With r2SCAN+rVV10, we obtain for SnICl (space group Pnma) an electron density of states mass of 1.4 m_e, an effective density of conduction states at 300 K of 4.3e+19 per cm³, a distance to the next conduction band of 0.00 eV, a hole mass of 1.2 m_e, a hole density of states mass of 3.8 m_e and an effective density of valence states at 300 K of 1.9e+20 per cm³.
With r2SCAN meta-GGA, we obtain for NiPdAs (space group Pnma) a quadrupole coupling size (As) of 51.2 MHz and a highest NQR line (As) of 28.2 MHz.
With r2SCAN+U+rVV10, we obtain for Cs$_{2}$PbMnCl$_{6}$ (space group Fm$\bar{3}$m) an electron density of states mass of 1.4 m_e, an effective density of conduction states at 300 K of 4.4e+19 per cm³, a distance to the next conduction band of its spin of 0.32 eV, a hole mass of 1.5 m_e, a hole density of states mass of 3.0 m_e and an effective density of valence states at 300 K of 1.3e+20 per cm³.
With r2SCAN+rVV10, we obtain for C$_{9}$H$_{12}$BrN$_{3}$O$_{4}$S (space group P$\bar{1}$) a distance to the next valence band of 0.05 eV.
With HSE06 hybrid DFT, we obtain for Cs$_{3}$Na$_{2}$NpS$_{6}$ (space group C2/m) a computed band gap of 1.8 eV.
Calculations on Sr$_{2}$OTe (space group P4/nmm) with r2SCAN+rVV10 yield a mean electron mass of 0.37 electron masses.
Calculations on LiSrHg$_{2}$F$_{8}$ (space group P$\bar{1}$) with HSE06 hybrid DFT yield a computed band gap of 0.0 eV.
Calculations on Sc6In5Ga (space group Cmmm) with r2SCAN meta-GGA yield a field gradient Vzz (Ga) of -8.27 ×10²¹ V/m², a field gradient's asymmetry (Ga) of 0.02, a quadrupole coupling size (Ga) of 34.2 MHz and a highest NQR line (Ga) of 17.1 MHz.
With r2SCAN+U, we obtain for KFe(SeO$_{4}$)$_{2}$ (space group C2/m) an electrons per atom (filled shells, O 2p) of 4.9 and a band centre from the valence band top (filled shells, O 2p) of -2.23 eV.
Calculations on Fr₄Se₄U (space group #121) with r2SCAN+rVV10 yield an energy of formation of -1.3 eV per atom.
Calculations on Pd$_{5}$SbAs (space group P4/mmm) with HSE06 hybrid DFT yield a computed band gap of 0.0 eV.
Calculations on the Mössbauer hyperfine parameters of 121Sb in BaNi$_{2}$SbAs (space group P4/nmm) with r2SCAN meta-GGA yield an isomer shift against InSb (Sb) of 1.25 mm/s, a quadrupole coupling (Sb) of -3.45 mm/s, a field gradient Vzz (Sb) of 7.87 ×10²¹ V/m² and a field gradient's asymmetry (Sb) of 0.00.
Calculations on K$_{3}$PrTb$_{2}$Te$_{6}$ (space group C2/m) with r2SCAN+rVV10 (remark: 4f levels left out) yield an energy above hull of 2 meV/atom, a density of 5.18 g/cm³ and a formation energy with spin-orbit coupling of -1.651 eV/atom.
Calculations on LaCu2Si2 (space group I4/mmm) with r2SCAN meta-GGA yield a mean Bader basin volume (La) of 20.5 Å³, a mean Bader basin volume (Cu) of 14.3 Å³ and a mean Bader basin volume (Si) of 18.0 Å³.
Calculations on Y$_{2}$ZnGa$_{2}$ (space group C2/m) with r2SCAN meta-GGA yield a bulk modulus of 77 GPa.
With r2SCAN meta-GGA, we obtain for Ni$_{4}$In$_{2}$N (space group I4/mmm) a hydrostatic bulk modulus of 137 GPa.
Calculations on CaNiRu (space group Imma) with r2SCAN meta-GGA yield an electrons per atom (filled shells, Ni 3d) of 8.9, a band centre from the Fermi level (filled shells, Ni 3d) of -1.85 eV, an electrons per atom (filled shells, Ru 4d) of 7.6 and a band centre from the Fermi level (filled shells, Ru 4d) of -2.37 eV.
Calculations on Li$_{4}$BiCoO$_{6}$ (space group C2) with r2SCAN+U yield an electrons per atom (filled shells, Bi 6s) of 1.0, a band centre from the valence band top (filled shells, Bi 6s) of -8.85 eV, an electrons per atom (filled shells, Bi 6p) of 1.1, a band centre from the valence band top (filled shells, Bi 6p) of -4.34 eV, an electrons per atom (filled shells, Co 3d) of 7.2 and a band centre from the valence band top (filled shells, Co 3d) of -1.72 eV.
Calculations on SrLaMnN$_{4}$ (space group P2$_{1}$/m) with r2SCAN meta-GGA yield a shear modulus of 30.3 GPa, a Young's modulus of 79.5 GPa, a Poisson ratio of 0.31, a density of 5.11 g/cm³, a hydrostatic bulk modulus of 64.8 GPa and a universal anisotropy index of 1.0.
With HSE06 hybrid DFT, we obtain for CsVHP₃O₁₀ (space group No. 15) a computed band gap of 3.5 eV.
With r2SCAN+rVV10, we obtain for Ba$_{6}$Pt$_{2}$As (space group C2/m) an elastic constant (C44) of 5.9 GPa, an elastic constant (C55) of 8.8 GPa, an elastic constant (C66) of 7.5 GPa, an elastic constant (C15) of 3.0 GPa, an elastic constant (C25) of 2.3 GPa and an elastic constant (C35) of 6.0 GPa.
With r2SCAN+rVV10, we obtain for La$_{6}$SbP$_{2}$Te$_{3}$ (space group C2/m) an electrons per atom (filled shells, La 5d) of 2.1, an electrons per atom (filled shells, La 4f) of 0.2, a band centre from the Fermi level (filled shells, La 4f) of -2.21 eV, an electrons per atom (filled shells, Sb 5s) of 1.4, a band centre from the Fermi level (filled shells, Sb 5s) of -9.18 eV and an electrons per atom (filled shells, Sb 5p) of 3.7.
Calculations on MgGeF$_{6}$ (space group Fm$\bar{3}$m) with r2SCAN meta-GGA yield a nearest neighbours (Ge–F) of 1.79 Å and a nearest neighbours (Mg–F) of 1.97 Å.
Calculations on Sc$_{8}$OSe$_{4}$S$_{3}$ (space group R$\bar{3}$m) with r2SCAN meta-GGA yield an energy of formation of -2.0 eV per atom.